First-principles data

- melt-quenched amorphous Ge₅₀As₁₉Se₃₁: DFT (r2SCAN) (remark: a learned potential made the glass) static dielectric constant 20.2
- melt-quenched amorphous 47.4Nb₂O₅–28.1La₂O₃–24.6SiO₂ (mol%): DFT (r2SCAN) (remark: a learned potential made the glass) static dielectric constant 17.9
- amorphous Si95B5 oxide: DFT (r2SCAN) (remark: a learned potential made the glass) static dielectric constant 3.76
- melt-quenched amorphous 15SiO₂–85TeO₂ (mol%): DFT (r2SCAN) (remark: a learned potential made the glass) static dielectric constant 20.2
- amorphous Si64Al16B10Ca10 oxynitride with 28% N: DFT (r2SCAN) (remark: a learned potential made the glass) static dielectric constant 7.40
- melt-quenched amorphous 39.5SnO₂–16.3Ga₂O₃–30.2ZnO–14SiO₂ (mol%): DFT (r2SCAN) (remark: a learned potential made the glass) static dielectric constant 12.3
- melt-quenched amorphous 50SrO–50ZrO₂ (mol%): DFT (r2SCAN) (remark: a learned potential made the glass) static dielectric constant 16.0
- melt-quenched amorphous 51.1HfO₂–42.6ZrO₂–6.4Sc₂O₃ (mol%): DFT (r2SCAN) (remark: a learned potential made the glass) static dielectric constant 21.8
- melt-quenched amorphous 88.3ZrO₂–11.7Lu₂O₃ (mol%): DFT (r2SCAN) (remark: a learned potential made the glass) static dielectric constant 21.5
- melt-quenched amorphous 65Al₂O₃–35Na₂O (mol%): DFT (r2SCAN) (remark: a learned potential made the glass) static dielectric constant 7.22
- melt-quenched amorphous 46Al₂O₃–41.3SiO₂–12.7K₂O (mol%): DFT (r2SCAN) (remark: a learned potential made the glass) static dielectric constant 6.35
- melt-quenched amorphous 58.8Ta₂O₅–16.7Ga₂O₃–24.6BaO (mol%): DFT (r2SCAN) (remark: a learned potential made the glass) static dielectric constant 16.7
- amorphous Al87Si13 oxide: DFT (r2SCAN) (remark: a learned potential made the glass) static dielectric constant 7.79
- melt-quenched amorphous 67Ta₂O₅–17Nb₂O₅–16La₂O₃ (mol%): DFT (r2SCAN) (remark: a learned potential made the glass) static dielectric constant 20.2
- melt-quenched amorphous 22.7In₂O₃–33.1MgO–23.3SnO₂–20.9WO₃ (mol%): DFT (r2SCAN) (remark: a learned potential made the glass) static dielectric constant 15.9
- melt-quenched amorphous 52SnO₂–27ZnO–21GeO₂ (mol%): DFT (r2SCAN) (remark: a learned potential made the glass) static dielectric constant 12.7
- melt-quenched amorphous 84.4HfO₂–11.5TiO₂–4.2La₂O₃ (mol%): DFT (r2SCAN) (remark: a learned potential made the glass) static dielectric constant 19.6
- melt-quenched amorphous Sb₃₉Ge₁₃Se₄₈: DFT (r2SCAN) (remark: a learned potential made the glass) static dielectric constant 22.7
- amorphous Si64Sr29Al7 oxide: DFT (r2SCAN) (remark: a learned potential made the glass) static dielectric constant 6.81
- amorphous Al31Ca25Si25B19 oxide: DFT (r2SCAN) (remark: a learned potential made the glass) static dielectric constant 7.32
- melt-quenched amorphous 61SiO₂–39BaO (mol%): DFT (r2SCAN) (remark: a learned potential made the glass) static dielectric constant 9.01
- melt-quenched amorphous 39.9Nb₂O₅–60.1TiO₂ (mol%): DFT (r2SCAN) (remark: a learned potential made the glass) static dielectric constant 27.6
- melt-quenched amorphous Ge₃₃Se₄₇Te₂₀: DFT (r2SCAN) (remark: a learned potential made the glass) static dielectric constant 11.8
- amorphous Al59Ti29Hf12 oxide: DFT (r2SCAN) (remark: a learned potential made the glass) static dielectric constant 14.5